{"formula": "Mg3CdF8", "sg": "Cmmm, no. 65", "case": "uniaxial [100] strain of +1.5%", "xc": "PBE0@PBE", "computed minimum direct band gap [eV]": 8.204}
{"formula": "TiO2", "sg": "P42/nmc, no. 137", "case": "lattice fixed to that of HfO2", "xc": "DFT-HSE06", "computed minimum direct band gap [eV]": 3.550, "experiment": "unstrained TiO2 (anatase, I41/amd): smallest direct gap = 3.5 eV"}
{"formula": "ZrMoO5", "sg": "Pm", "xc": "DFT-PBE", "computed minimum direct band gap [eV]": 1.078}
{"formula": "tetragonal perovskite BaTiO3", "xc": "LAK", "computed minimum direct band gap [eV]": 2.934, "experiment": "smallest direct gap = 3.13 eV (tetragonal, single crystal, 298 K, from k^2 extrapolation, optical absorption edge)"}
{"formula": "YScAlN3", "sg": "Imm2", "xc": "PBE+SOC", "computed minimum direct band gap [eV]": 1.118}
{"formula": "Ge3Si5", "sg": "P3m1", "xc": "WC", "computed minimum direct band gap [eV]": 0.497}
{"formula": "AlBN2", "sg": "P-4m2", "xc": "DFT-HSE06", "computed minimum direct band gap [eV]": 4.400}
{"formula": "AuAsF4", "sg": "Cmmm, no. 65", "xc": "r²SCAN+D3(BJ)", "computed minimum direct band gap [eV]": 1.419}
{"formula": "Mg2SSe", "sg": "P3m1", "xc": "GLLB-SC", "computed minimum direct band gap [eV]": 5.261}
{"formula": "IrHf2NbO8", "sg": "Cmm2, no. 35", "xc": "HSE06@PBE", "computed minimum direct band gap [eV]": 2.423}
{"formula": "SnW2MoS8", "sg": "P3m1, no. 156", "xc": "GFN1-xTB (tight binding)", "remark": "doubtful: it relaxed to a cell whose proportions differ from the given one's by over 8%", "computed minimum direct band gap [eV]": 0.968}
{"formula": "GeSi4C5", "sg": "R3m", "case": "on the lattice of SnSi4C5", "xc": "DFT-PBEsol", "computed minimum direct band gap [eV]": 2.595}
{"formula": "SnBi2Sb2Te7", "sg": "P-3m1, no. 164", "case": "under 0.5 GPa", "xc": "HSE06@PBE", "remark": "doubtful: the step to a band edge, which was taken from another method's bands, may not hold here", "computed minimum direct band gap [eV]": 0.263}
{"formula": "Y2GaAl3N6", "sg": "Cm, no. 8", "case": "lattice fixed to that of In2GaAl3N6", "xc": "DFT-PBE", "computed minimum direct band gap [eV]": 2.454}
{"formula": "Ga2AlP3", "sg": "I-4m2, no. 119", "case": "biaxial ε∥ = -1.6%, (001) plane", "xc": "HSE06@PBE", "computed minimum direct band gap [eV]": 2.631}
{"formula": "tetragonal PbTiO3", "sg": "P4mm", "case": "at 10 GPa", "xc": "mBJ", "computed minimum direct band gap [eV]": 2.154}
{"formula": "ScHO2", "sg": "Cmc21", "case": "at 4 GPa", "xc": "DFT-HSE06", "computed minimum direct band gap [eV]": 6.250}
{"formula": "TiSiO4", "sg": "F-43m, no. 216", "case": "under 3 GPa", "xc": "DFT-HSE06", "computed minimum direct band gap [eV]": 6.335}
{"formula": "MoSSe", "sg": "P-3m1, no. 164", "case": "uniaxial [0001] strain of +4.5%, laterally clamped", "xc": "PBE0", "computed minimum direct band gap [eV]": 2.931}
{"formula": "In2AlSb3", "sg": "I-4m2, no. 119", "case": "biaxial ε∥ = +1%, (001) plane", "xc": "HSE06@PBE", "computed minimum direct band gap [eV]": 0.682}
{"formula": "HfSn4S8Se2", "sg": "P3m1, no. 156", "xc": "optB88-vdW", "computed minimum direct band gap [eV]": 1.151}
{"formula": "Al3AsSb2", "sg": "P3m1, no. 156", "case": "+4.5% shear deformation between [0001] and [1-100]", "xc": "GW (G0W0@LDA)", "computed minimum direct band gap [eV]": 0.674}
{"formula": "MgZnTe2", "sg": "P3m1, no. 156", "xc": "PBE+U", "computed minimum direct band gap [eV]": 1.478}
{"formula": "CdHfSb2", "sg": "R3m", "case": "at 1 GPa", "xc": "HSE06@PBE", "computed minimum direct band gap [eV]": 1.752}